crystal, space group, case, theory, remark, result
"initially bare Si0.5Ge0.5(100), with buckled dimers (p(2×2)), after adsorbing 6.5 Br per nm²", -, 1.23 nm² cell, r2SCAN+rVV10, one random arrangement of the alloy, "avg. Bader partial charge prior to modification, surface Ge binding 1 added Br 0.03 e; mean atoms-in-molecules (AIM) Bader charge after the modification for surface Ge having 1 added Br in its coordination shell 0.26 e; mean length of the intact back bonds to Ge, Si before the modification (surface Ge bonded to 1 Br of the added atoms) 2.488 Å; mean length of the intact back bonds to Ge, Si after the modification (surface Ge bonded to 1 Br of the added atoms) 2.439 Å"
(0001)-oriented β-Si3N4 with 6.0 NH2 and 6.0 NH surface species per nm², -, "band of the antisymmetric C-H stretch of CH3 bonded to Si (6 modes per cell) at the reacting site after the step N-H* + SiMe3Cl → N-SiMe3* + HCl, in-plane cell area of 1.5 nm²", r2SCAN+rVV10, such values missed their lab check in r2SCAN+rVV10; the product may have lower forms, intensity-weighted centroid of the harmonic frequencies 3090 1/cm; 0→1 transition wavenumber (Morse oscillator estimate) 2962 1/cm; harmonic wavenumber with deuterium substituted for hydrogen 2285 1/cm
"hydroxylated monoclinic HfO2(-111), with 2.3 terminal OH and 2.3 bridging OH per nm²", -, "band of the torsion of OH bonded to Hf (one mode per cell) at the reacting site before the step O-H* + HfCl4 → O-HfCl3* + HCl, 1.3 nm² cell", r2SCAN+rVV10, such values missed their lab check in r2SCAN+rVV10, vibrational frequency in the harmonic approximation 534 1/cm; harmonic wavenumber with deuterium substituted for hydrogen 403 1/cm
charge-compensated Mg-doped tetragonal ZrO2 (P42/nmc) with Mg on 6.25% of cation sites and vacancies on 3.12% of O sites, -, "in-plane lattice fixed to the polar phase's (001) plane at 0% biaxial strain, most stable orientation of this phase, one Zr30Mg2O62 special quasirandom structure", r2SCAN+rVV10, "not checked against measurements; the tetragonal cell is distorted, and is tetragonal only on average", short lattice constant of the pseudocubic cell 5.067 Å; length of the middle pseudocubic axis 5.073 Å; longest cell edge in the pseudocubic setting 5.239 Å
"F-substituted NiSi2(111) (Si-terminated, one Si → F, site depth 4.6 Å)", -, relaxed F position: off-site, RPBE on rescaled rev-vdW-DF2 geometries, the same calculation in rev-vdW-DF2 missed its lab check on pure metals, ΔE for host + HF(g) → host with F replacing one Si + ½ H2(g) + Si(s) 1.99 eV
amorphous SiO2 surface bearing 4.1 OH groups per nm², -, "reaction O-H* + MoO2Cl2 → O-MoO2Cl* + HCl at a full inhibitor layer of butyltrihydroxysilane (bound by Si(nBu)(OH)3 + H* → SiC4H11O2* + H2O; 2.8 per nm²), 1.45 nm² supercell, gas pressure 10 Pa", transition-state theory on HSE06-D3(BJ)//r2SCAN+rVV10, not checked against measurements; an unconfirmed saddle; one patch of a glass that a learned potential made; the slab has a lower form; with estimated vibrations, base-10 logarithm of the unimolecular rate constant from the adsorbed state in s⁻¹ at 400 °C 3.7
"InGaZnO4 (amorphous, bare surface)", -, "surface O atom (bonded to Ga and In, and to Al of the adsorbate; 0.1 Å below the adsorbate-free surface's top heavy atom) beside intact adsorbed AlMe3, θ = 0.86 nm⁻²", r2SCAN ΔSCF on r2SCAN+rVV10 geometries, "its lab check passed, but had no case like this; one small patch, and a learned potential made the glass; at best metastable, as a reacted form is lower", binding energy E_b of the oxygen 1s level with respect to the vacuum level of the surface without adsorbates (calibrated to one measured line) 536.56 eV; O 1s binding energy shift relative to the substrate peak 0.52 eV; initial-state component of the O 1s binding energy shift with respect to the substrate line 0.07 eV; relaxation contribution to the O 1s chemical shift with respect to the substrate peak 0.45 eV
CdCu2Ca5, I4/mcm, geometry optimized at the r²SCAN level, PBEsol + Boltzmann transport with a constant mean free path, not checked against measurements, "orbital MR (B ⊥ I, Bλ = 100 T nm, three-axis average) 6.0 %; orbital MR (B ⊥ I, Bλ = 1000 T nm, three-axis average) 130 %; orbital magnetoresistance with field parallel to current (average of three axes, B times mean free path = 100 T nm) 3.1 %; orbital magnetoresistance with field parallel to current (average of three axes, B times mean free path = 1000 T nm) 48 %"
amorphous Si2N2O, -, "reaction Si-N + NH3 → Si-NH2 + H-N of one molecule with one Si-N bond, at one 1.79 Å bond picked for a low transition state, with the attacked Si bonded to 4 N, and the leaving N to 3 Si at angles of 93° and 156° to the bond", rev-vdW-DF2 on r2SCAN+rVV10 geometries, the same calculation in r2SCAN+rVV10 missed its lab check on reaction energies; a learned potential made the glass, energy of the product minus that of the free molecule plus the empty glass -0.35 eV
Ag impurity at the Σ5 (210)[001] symmetric tilt grain boundary in face-centered cubic Cu, -, "replacing copper 1.7 Å from the grain-boundary plane, one solute atom for every 0.86 nm²", r²SCAN, this method missed its lab check, "solute segregation energy, referenced to a substitutional site in bulk Cu (negative values favour segregation) -0.37 eV"
the gas-phase dissociative electron attachment e⁻ + SnCl3(OMe) → SnCl2(OMe)⁻ + Cl, -, -, ωB97M-V//ωB97X-D3(BJ), not checked against measurements, "E_th (thermochemical, 0 K) -0.24 eV"
tetragonal (P42/nmc) HfO2 with Si on 6.25% of the cation sites and uncompensated vacancies on 1.56% of the O sites, -, "stress-free, one quasi-random Hf30Si2O63 cell", HSE06 on r2SCAN+rVV10 geometries, "not checked against measurements; the tetragonal cell is distorted, and is tetragonal only on average", computed band gap (counting any defect levels) 2.5 eV
bare Ir(111), -, "C atom (in C14H17Ru; bonded to 3 C and Ru) of reacted Ru(EtCp)2 (split into C14H17Ru (on Ir) and H (on Ir)), coverage 0.98 per nm²", r2SCAN ΔSCF on r2SCAN+rVV10 geometries, not checked against measurements; other products may be lower, "core-level C 1s binding-energy shift (relative to C bonded to 3 C and Ru in gaseous Ru(EtCp)2, after adding the adsorbate-free surface's work function) 0.36 eV; initial-state part of the C 1s shift (relative to C bonded to 3 C and Ru in gaseous Ru(EtCp)2, after adding the adsorbate-free surface's work function) 2.37 eV; final-state (screening) part of the C 1s shift (relative to C bonded to 3 C and Ru in gaseous Ru(EtCp)2, after adding the adsorbate-free surface's work function) -2.01 eV"
amorphous In-Zn mixed oxide with a molar In-to-Zn ratio of 1:3, -, "In atom (bonded to 5 O; 3.69 Å from the defect) (the lower in coupling of 2 such) at an O vacancy holding one H (charge -1; as H on metal; the missing O was bonded to 1 In and 3 Zn; nearest metals Zn at 1.5 Å, Zn at 1.7 Å, Zn at 1.8 Å, Zn at 2.6 Å and Zn at 2.9 Å)", r²SCAN, "such values missed their lab check, which had only other elements; a learned potential made the glass; metals trap two of the electrons, and in HSE06 such forms are almost never as stable as charge +1", ¹¹⁵In quadrupolar coupling constant C_Q -289 MHz; electric field gradient asymmetry parameter 0.82
Cl-covered Si(001)-2×1 with rebonded SB steps, -, "reaction PH3(g) + Cl* → PH2* + HCl(g) (exchange with a surface group; the two bonds swap partners) at a surface Si atom that is rebonded to a step, 4.73 nm² cell", rev-vdW-DF2//r2SCAN+rVV10, not checked against measurements; a higher saddle may lie on the way; includes a rearrangement after desorption; the saddle covers only a later part of the step, "overall activation energy, largest rise from any state to a later one, with desorption included 0.94 eV"
bare RuAl(110), -, "surface Ru atom (bonded to 6 Al and 4 Ru, and to N of the adsorbate; level with the adsorbate-free surface's top heavy atom; one of 2 alike) beside intact adsorbed NH, coverage 1.00 per nm²", r2SCAN ΔSCF on r2SCAN+rVV10 geometries, "its lab check passed, but had no case like this; its calibration, in a metal, may not carry over", Fermi-referenced Ru 3d5/2 XPS binding energy calibrated to a single measured peak 279.04 eV